First-principles data

N-doped rutile TiO2 (2 N on O sites and 1 O vacancy per 8 formula units), Imm2 symmetry, lowest in energy of the configurations tested, relaxed at zero stress, axes as in ideal rutile (a ≤ b)
functional: PBEsol on r2SCAN+rVV10 geometries
remark: this method missed its lab check
optical permittivity along a: 6.94
optical permittivity along b: 6.94
optical permittivity along c: 8.41

perovskite-type SrTiO3, (110)-oriented film under 0% biaxial strain, space group R3c, pseudocubic setting with a ≤ b
functional: PBEsol
remark: the same calculation in PBEsol on the r2SCAN+rVV10 structure missed its lab check; its symmetry isn't settled
optical permittivity along a: 6.15
optical permittivity along b: 6.15
optical permittivity along c: 6.19

SrTiO3 (perovskite, 8 f.u. cell, 4 Hf in place of Ti), stress-free SQS, single configuration, sp. gr. Cc, pseudocubic c ≥ b ≥ a
functional: PBEsol
remark: the same calculation in PBEsol on the r2SCAN+rVV10 structure missed its lab check
optical permittivity along a: 5.11
optical permittivity along b: 5.07
optical permittivity along c: 5.07

8-formula-unit perovskite BaTiO3 cell containing 1 Ba in place of Ti and 1 vacant O site, zero-stress geometry with Cm symmetry, lowest-energy atomic arrangement found, axes chosen so that apc ≤ bpc ≤ cpc
functional: PBEsol on r2SCAN+rVV10 geometries
remark: this method missed its lab check
optical permittivity along a: 4.91
optical permittivity along b: 4.91
optical permittivity along c: 4.60

rutile TiO2, (101) film at +1% biaxial strain, space group P1, the ideal rutile cell's axes
functional: PBEsol
remark: the same calculation in PBEsol on the r2SCAN+rVV10 structure missed its lab check; its symmetry isn't settled
optical permittivity along a: 7.04
optical permittivity along b: 7.07
optical permittivity along c: 8.71